Q: What does r²SCAN give for HfCr2C2 (space group R-3m) (on the lattice of HfW2C2)?
A: The D(E) averaged from about 0.2 eV below to about 0.2 eV above E_F is 0.597 states/eV per atom, the spin polarization near E_F is 0.16 % and the maximum spin magnetic moment on a single atom is 2.602 μ_B.

Task: estimate the GGA-PBEsol result for PtCoO2 (space group R-3m) (+1.5% uniaxial strain along [0001]).
Answer: D(E) averaged from about 0.2 eV below to about 0.2 eV above E_F 0.251 states/eV per atom, ⟨v_F⟩ 4.874 10⁵ m/s, strain-induced change in total energy 3.851 meV/atom and uniaxial stress σ (positive in tension) 8.038 GPa

Q: What does LDA (VWN) give for ScZrBi (space group I4/mmm) (-4.5% biaxial strain in the (110) plane, other dimensions held)?
A: The D(E) averaged from about 0.2 eV below to about 0.2 eV above E_F is 0.962 states/eV per atom.

Task: estimate the r²SCAN result for trigonal HfZrTaS₆ (space group P3m1, #156).
Answer: D(E) averaged from about 0.2 eV below to about 0.2 eV above E_F 0.267 states/eV per atom

Q: What does DFT-LDA give for Mn2CoIn (space group F-43m) (+2.4% biaxial strain in the (001) plane) (remark: doubtful)?
A: The D(E) averaged from about 0.2 eV below to about 0.2 eV above E_F is 0.623 states/eV per atom, the ⟨v_F⟩ is 1.662 10⁵ m/s, the spin polarization near E_F is 12.58 % and the maximum spin magnetic moment on a single atom is 2.888 μ_B.

Task: estimate the TM result for monoclinic Hf₃SnC₄ (space group Pm, #6) (at the lattice parameters of Ge₃SnC₄).
Answer: D(E) averaged from about 0.2 eV below to about 0.2 eV above E_F 0.526 states/eV per atom

Task: estimate the GGA-PBEsol result for VNi4Si5 (space group P3m1) (on the lattice of VPt4Si5).
Answer: D(E) averaged from about 0.2 eV below to about 0.2 eV above E_F 0.590 states/eV per atom

Task: estimate the r²SCAN result for rhombohedral InGa₃N₃As (space group R3m, #160) (remark: doubtful).
Answer: D(E) averaged from about 0.2 eV below to about 0.2 eV above E_F 0.145 states/eV per atom

Task: estimate the HSE result for tetragonal MgNi₂Al (space group P4/mmm, #123).
Answer: D(E) averaged from about 0.2 eV below to about 0.2 eV above E_F 0.367 states/eV per atom and ⟨v_F⟩ 6.412 10⁵ m/s

Q: What does GGA-PBEsol give for Sn3CdS4 (space group Pm-3m) (-2.4% biaxial strain in the (001) plane)?
A: The D(E) averaged from about 0.2 eV below to about 0.2 eV above E_F is 0.162 states/eV per atom, the strain-induced change in total energy is 15.43 meV/atom and the ⟨σ_∥⟩ (tension positive) is -4.446 GPa.

Task: estimate the r²SCAN result for tetragonal GaSnBi (space group I4mm, #107) (-1% equibiaxial strain in (100)).
Answer: D(E) averaged from about 0.2 eV below to about 0.2 eV above E_F 0.489 states/eV per atom, ⟨v_F⟩ 11.24 10⁵ m/s, strain-induced change in total energy 1.083 meV/atom and ⟨σ_∥⟩ (tension positive) -0.374 GPa

Q: What does WC give for trigonal Ta₂VWN₄ (space group P3m1, #156) (-2.4% equibiaxial strain in (0001))?
A: The D(E) averaged from about 0.2 eV below to about 0.2 eV above E_F is 0.237 states/eV per atom.

Task: estimate the rev-vdW-DF2 result for trigonal IrAgCu₂Al₄ (space group P3m1, #156) (uniaxial strain ε = +1.6% along [0001]).
Answer: D(E) averaged from about 0.2 eV below to about 0.2 eV above E_F 0.236 states/eV per atom

Q: What does GGA-PBEsol give for ScPt2Cd (space group P4/mmm) (at 10 GPa)?
A: The D(E) averaged from about 0.2 eV below to about 0.2 eV above E_F is 0.262 states/eV per atom and the ⟨v_F⟩ is 7.942 10⁵ m/s.

Q: What does HSEsol give for orthorhombic RhCu₂Al₄ (space group Cmmm, #65)?
A: The D(E) averaged from about 0.2 eV below to about 0.2 eV above E_F is 0.195 states/eV per atom.

Task: estimate the GGA-PBEsol result for tetragonal Ti₅In₄ (space group I4/mmm, #139) (applied [100]–[001] shear of +6.75%).
Answer: D(E) averaged from about 0.2 eV below to about 0.2 eV above E_F 0.855 states/eV per atom, strain-induced change in total energy 18.89 meV/atom and shearing stress (τ) 4.729 GPa

Q: What does r²SCAN+rVV10 give for monoclinic WMo₂Te₆ (space group C2/m, #12) (remark: doubtful: the average over energy may be far from the value at the Fermi level itself, and can even change the other way)?
A: The D(E) averaged from about 0.2 eV below to about 0.2 eV above E_F is 0.550 states/eV per atom.

Task: estimate the GGA-PBEsol result for rhombohedral TaTiCo₃Cu (space group R3m, #160) (uniaxial strain ε = +1.6% along [0001]).
Answer: D(E) averaged from about 0.2 eV below to about 0.2 eV above E_F 1.319 states/eV per atom, strain-induced change in total energy 3.313 meV/atom and uniaxial stress σ (positive in tension) 5.024 GPa

Task: estimate the MS1 result for VGaGe (space group P3112) (on the lattice of VSiGe).
Answer: D(E) averaged from about 0.2 eV below to about 0.2 eV above E_F 0.521 states/eV per atom

Q: What does r²SCAN give for tetragonal Fe₇Ge (space group I4/mmm, #139)?
A: The D(E) averaged from about 0.2 eV below to about 0.2 eV above E_F is 0.485 states/eV per atom, the spin polarization near E_F is -25.09 % and the maximum spin magnetic moment on a single atom is 2.662 μ_B.

Task: estimate the PBEsol+SOC result for hexagonal PuAu₅ (space group P6/mmm, #191).
Answer: D(E) averaged from about 0.2 eV below to about 0.2 eV above E_F 1.550 states/eV per atom, maximum spin magnetic moment on a single atom 4.972 μ_B and maximum absolute local orbital moment 3.004 μ_B

Q: What does r²SCAN give for tetragonal NiAg₆Al (space group P4/mmm, #123)?
A: The D(E) averaged from about 0.2 eV below to about 0.2 eV above E_F is 0.416 states/eV per atom, the G_H is 32.51 GPa, the Young's modulus (Voigt–Reuss–Hill average) is 89.22 GPa, the elastic constant C11 is 135.8 GPa, the elastic constant C12 is 111.2 GPa and the elastic constant C13 is 102.4 GPa.

Task: estimate the HSE result for Nb2Co3Cu (space group R-3m) (+2% biaxial strain in the (10-10) plane).
Answer: D(E) averaged from about 0.2 eV below to about 0.2 eV above E_F 0.599 states/eV per atom, strain-induced change in total energy 13.50 meV/atom and ⟨σ_∥⟩ (tension positive) 8.316 GPa

Q: What does r²SCAN give for tetragonal Pb₃Ge₇ (space group I4̄m2, #119) (at the lattice parameters of Sn₃Ge₇)?
A: The D(E) averaged from about 0.2 eV below to about 0.2 eV above E_F is 0.178 states/eV per atom.